Calculated properties

Within HSE06 ΔSCF on r2SCAN+rVV10 geometries, a C atom (in C2H5; bonded to 2 H and C, and to Si of the surface) of reacted AlEt3 (split into C4H10AlF (with F from the slab, on F) and C2H5 (on Si)) on β-Si3N4(0001) surface with 6.0 F and 6.0 NH per nm² (surface coverage 0.67 nm⁻²) (remark: not checked against measurements; other products may be lower) is found to have a core-level C 1s binding-energy shift (relative to C bonded to 2 H, C and Al in gaseous AlEt3) of 0.03 eV.

An O atom (neighbours Zn at 1.96 Å (which has 4 O), Zn at 1.98 Å (4 O), Zn at 2.02 Å (4 O), Zn at 2.09 Å (5 O)) in amorphous Ga-Zn mixed oxide with a molar Ga-to-Zn ratio of 1:1 (defect-free, melt-quenched sample 2, broadened by 1 eV, energy scale aligned to the experimental peak of ZnO) was studied in r2SCAN with half a core hole (remark: such values missed their lab check; a learned potential made the glass), where its onset of the O K-edge absorption (where the cross-section reaches 0.25 Mb) equals 532.05 eV, its centroid of the O K-edge absorption (over 528 to 548 eV) equals 538.66 eV, its peak energy of the O K-edge absorption (1st of 2 peaks) equals 534.1 eV and its peak energy of the O K-edge absorption (2nd of 2 peaks) equals 537.9 eV.

Within DFT-r2SCAN, a Ga atom (bonded to 5 O; to 4 O without the defect; 2.52 Å from the defect) at interstitial H (charge +1; as a hydroxyl; nearest metals Ga at 2.5 Å, In at 2.6 Å, In at 2.8 Å, In at 2.8 Å and In at 3.1 Å) in amorphous multicomponent oxide with In, Ga and Zn cations in a mole ratio of 2:3:1 (remark: such values missed their lab check; a learned potential made the glass) is found to have a quadrupole coupling C_Q of ⁷¹Ga of -23.2 MHz and a field-gradient asymmetry η of 0.54.

interstitial H in amorphous In-Sn-Zn oxide (In:Sn:Zn = 1:1:1) was studied in DD-PBE0 (remark: a learned potential made the glass; not checked against measurements; some of its traps are shallow in r2SCAN, and may ionise in a larger cell), where its standard deviation over sites of the energy as a hydroxyl beside two trapped electrons less that as a hydride (charge -1) equals 0.74 eV.